Calculated properties

vapor-phase ligand metathesis of PtF$_{6}$ with SiH$_{2}$I$_{2}$ giving PtF$_{5}$I and SiH$_{2}$FI
functional: PW6B95-D3(BJ)//ωB97X-D3(BJ)
remark: not checked against measurements; DFT didn't confirm the whole path; strong spin-orbit coupling is left out
enthalpy of the activated complex at 298 K relative to the separated-reactant asymptote (triplet route, elementary step 2 of 2): -203.4 kJ mol⁻¹

Aurivillius-phase SBT in Cmc2$_{1}$, point defect $\mathrm{In_{Bi}}$, Δμ$_{i}$ = 0 for all elements, relative to the elemental phases
functional: rev-vdW-DF2 with HSE06 band edges
remark: not checked against measurements
midgap formation energy: 0.21 eV
favored charge state for the Fermi level at the gap center: 0.00 e

alpha-aluminium oxide in R$\bar{3}$c, point defect $\mathrm{Pt_{i}}$, total magnetic moment 1 μB for q = +1 and 0 μB for q = 0
functional: HISS
remark: such values missed their lab check
relaxation energy in charge state +1, from the equilibrium geometry of charge state 0: 2.09 eV
relaxation energy in charge state 0, from the equilibrium geometry of charge state +1: 2.12 eV

tungsten in Pm$\bar{3}$n, A15 structure, uniaxial tension along [110], all other stress components relaxed
functional: RPBE
remark: not checked against measurements; in r2SCAN an instability sets in before the peak
engineering strain at the peak of the tensile stress–strain curve: 20 %

Co(CO)3(NO) adsorbed on bare monoclinic ZrO2(-111), coverage 0.75 per nm², intact
functional: RPBE-D3//r²SCAN+rVV10
remark: not checked against measurements
E$_{ads}$ (negative for stable adsorption): -0.57 eV

bare Cu(100), ordered monolayer of the phosphonic acid C12H24F3O3P (R-PO(OH)2 → RPO3H* + ½ H2, R = 12,12,12-trifluorododecyl), 3.16 molecules per nm², 1 per cell
functional: optB88-vdW on rev-vdW-DF2 geometries
remark: not checked against measurements; noisy by about 0.05 eV
substrate work function before coating: 4.85 eV

amorphous In-Zn mixed oxide with a molar In-to-Zn ratio of 5:1, In atom (neighbours O at 2.13, 2.16, 2.21, 2.22, 2.25 and 2.29 Å; nearest metal Zn at 3.09 Å; 4.9 Å from the defect) at an O vacancy with one H 2.3 Å away (charge 0; as H on metal; the missing O was bonded to 3 In; the metals nearest to the vacant site are In at 1.9 Å, In at 2.1 Å, In at 2.2 Å, In at 2.9 Å and In at 3.3 Å)
functional: LAK on r²SCAN geometries
remark: not checked against measurements; a learned potential made the glass; it may ionize in a larger cell; the isotropic part lacks core polarization; this form is never the stable one in HSE06
A$_{iso}$(¹¹⁵In): 77.2 MHz
¹¹⁵In hyperfine interaction along the principal axis of weakest coupling: 74.5 MHz
¹¹⁵In A-tensor principal value (middle by absolute value): 74.9 MHz
¹¹⁵In hyperfine coupling tensor principal component (largest in magnitude): 82.2 MHz

Si$_{4}$O$_{5}$N$_{2}$ layer on the (001) surface of silicon, O atom (bonded to 2 Si at 1.59 to 1.66 Å with an angle of 149°; 2.7 Å from the defect's centre; 0.7 Å into the amorphous Si4O5N2 from the interface) at a regular Si-Si bond with added F (charge -1; 1.0 Å into the Si from the interface) in a stack
functional: HSE06 ΔSCF
remark: atoms' shifts narrowly missed their lab check; one small model of the interface; atoms move off their sites; a bond of the stack has broken
ΔBE(O 1s) vs. the interior mean of defect-free amorphous Si$_{4}$O$_{5}$N$_{2}$: -1.74 eV

rhombohedral perovskite lanthanum aluminum oxide, point defect $\mathrm{Mg_{Al}}$, total magnetic moment 1 μB for q = 0 and 0 μB for q = -1
functional: DD-r²SCAN
remark: from an extrapolated curve; such barriers missed their lab check, and real ones can be far lower
classical barrier for hole capture at charge state -1 (configuration-coordinate diagram): 0.02 eV
hole capture barrier from Marcus theory (initial charge state -1): 0.05 eV

Al$_{7}$BN$_{8}$ in Cm, point defect $\mathrm{K_{i}}$, atomically ordered alloy
functional: HSE06
remark: a lower state may be missing; the carriers may be the host's own; a further charge may be stable; this method missed its lab check
max. stable charge state q: 1 e

bare TiN(100), O atom (bonded to C, and to Ti of the surface) of intact adsorbed COS, coverage 0.86 per nm²
functional: r²SCAN+rVV10
length of the O–C bond: 1.28 Å
bond length between adsorbate O and surface Ti: 2.10 Å
z coordinate relative to the highest non-hydrogen atom of the slab without adsorbate: 1.8 Å

platinum in Fm$\bar{3}$m, foreign Co atom on the (111) crystal face, Co adsorbed at a threefold hcp site on the terrace, one every 8.3 Å along the step direction, unreconstructed (332) vicinal with 12.8 Å wide terraces and close-packed type-B steps (triangular microfacets)
functional: PBEsol
height relative to the unrelaxed terrace: 1.73 Å
minimum Co-Pt distance: 2.37 Å

a-Si$_{2}$N$_{2}$O, reaction Si-O + H2S → Si-SH + H-O of one molecule with one Si-O bond, lowest among the bonds of this kind examined
functional: PBE0-D3(BJ) on r²SCAN+rVV10 geometries
remark: the same calculation in r2SCAN+rVV10 missed its lab check on reaction energies; a learned potential made the glass; the attacked bond doesn't fully break
Δ$_{r}$E relative to the infinitely separated molecule and glass, negative if exoergic: -0.24 eV

clean GaP(110) surface, etch step *Ga + *PH2 + HCl(g) → *Ga-Cl + PH3(g) (HCl turning PH2 into PH3; once the site has reacted with 2 HCl), in-plane supercell area: 1.25 nm2
functional: transition-state theory on RPBE//r²SCAN+rVV10
remark: not checked against measurements; a lower path may exist; the saddle may be that of another motion; this method's largest rise lies between other states
lg(r/s⁻¹) per free surface site at 25 °C, starting from the gas at a pressure of 1 Torr: -8.8
lg(r/s⁻¹) per free surface site at 250 °C, starting from the gas at a pressure of 1 Torr: -3.8
lg(r/s⁻¹) per free surface site at 600 °C, starting from the gas at a pressure of 1 Torr: -1.0

amorphous Ga$_{2}$O$_{3}$, Ga atom (with a share of the trapped electrons; neighbours O at 1.95, 1.97 and 2.05 Å; nearest metal Ga at 2.46 Å; 1.43 Å from the defect) at an O vacancy (charge 0; the missing O was bonded to 3 Ga; nearest metals Ga at 1.4 Å, Ga at 1.5 Å, Ga at 2.8 Å, Ga at 3.2 Å and Ga at 3.3 Å)
functional: r2SCAN
remark: a learned potential made the glass
number of s electrons gained within the atom's sphere on introducing the defect: 0.18

the gas-phase protolysis RuCp2 + CH3C(O)OH → Ru(CH3C(O)O)Cp + CpH
functional: transition-state theory with Eckart tunneling on PW6B95-D3(BJ)//ωB97X-D3(BJ)
remark: the same calculation in ωB97M-V missed its lab check on rates
common logarithm of the high-pressure limiting rate coefficient in cm³ molecule⁻¹ s⁻¹ at 100 °C: -41.5
common logarithm of the high-pressure limiting rate coefficient in cm³ molecule⁻¹ s⁻¹ at 200 °C: -35.7
common logarithm of the high-pressure limiting rate coefficient in cm³ molecule⁻¹ s⁻¹ at 300 °C: -31.9
common logarithm of the high-pressure limiting rate coefficient in cm³ molecule⁻¹ s⁻¹ at 400 °C: -29.2